Simulation summary

Sn12Co4Ba in Im-3, #204 | r²SCAN | distance between the nearest cobalt and tin atoms: 2.56 angstrom | distance between the nearest barium and tin atoms: 3.53 angstrom
PtBa6S5 in C2/m, #12 | r2SCAN+rVV10 | distance between the nearest barium and platinum atoms: 3.19 angstrom | distance between the nearest barium and sulfur atoms: 3.19 angstrom
ZrCuAgZn in F-43m | r²SCAN | distance between the nearest copper and zinc atoms: 2.76 angstrom | distance between the nearest zirconium and silver atoms: 2.76 angstrom | distance between the nearest zirconium and copper atoms: 2.76 angstrom
InCuPtPd in F-43m, #216 | r²SCAN | distance between the nearest palladium and copper atoms: 2.71 angstrom | distance between the nearest platinum and indium atoms: 2.71 angstrom
Cu2Y3B2N3 in I4/mmm, #139 | r²SCAN | distance between the nearest boron and nitrogen atoms: 1.44 angstrom | distance between the nearest copper and boron atoms: 2.19 angstrom | distance between the nearest yttrium and nitrogen atoms: 2.33 angstrom
AuMgRbS2 in Cmme, #67 | r2SCAN+rVV10 | distance between the nearest gold and sulfur atoms: 2.32 angstrom | distance between the nearest magnesium and sulfur atoms: 2.48 angstrom | distance between the nearest rubidium and sulfur atoms: 3.36 angstrom
Rh4RuFe in Pmmm, #47 | r²SCAN | smallest rhodium–rhodium separation d_min: 2.62 angstrom | distance between the nearest iron and rhodium atoms: 2.65 angstrom | distance between the nearest ruthenium and rhodium atoms: 2.66 angstrom
CrO5P in Cc, #9 | r2SCAN+U | distance between the nearest phosphorus and oxygen atoms: 1.52 angstrom | distance between the nearest chromium and oxygen atoms: 1.54 angstrom